Ga6PtNiCo4 (I4/mmm), at 15 GPa
functional: HSE06
density of states within about 0.4 eV of the Fermi level: 0.190 states/eV per atom

In6CdZn2W3 (Fmmm)
functional: HSE06
density of states within about 0.4 eV of the Fermi level: 0.098 states/eV per atom

LuPtSi (Pnma), on the lattice of HfPtSi
functional: PBEsol
density of states within about 0.4 eV of the Fermi level: 0.503 states/eV per atom

NiPd4 (Fmmm)
functional: HSE06
density of states within about 0.4 eV of the Fermi level: 0.562 states/eV per atom
spin polarisation near the Fermi level: -47.45 %
largest spin moment on one atom: 1.362 μB

InAg8Au2Sb (C2/m)
functional: HSE12
remark: doubtful
density of states within about 0.4 eV of the Fermi level: 0.201 states/eV per atom

NiCa2SbO6 (Fm-3m)
functional: HSE06
density of states within about 0.4 eV of the Fermi level: 0.122 states/eV per atom
highest zone-centre vibration of the computed cell: 788.8 cm⁻¹

CaNbO3 (I4/mcm)
functional: r2SCAN+rVV10
density of states within about 0.4 eV of the Fermi level: 0.308 states/eV per atom

MnPt (P4/mmm), +2.25% isotropic strain within the (110) plane
functional: HSE06
density of states within about 0.4 eV of the Fermi level: 0.259 states/eV per atom
highest zone-centre vibration of the computed cell: 226.4 cm⁻¹
largest spin moment on one atom: 4.432 μB
energy relative to the unstrained cell: 10.74 meV/atom
mean in-plane stress, positive in tension: 4.849 GPa
measured: unstrained MnPt (P4/mmm): ordered moment 4.3 μB (for Mn, atomically ordered)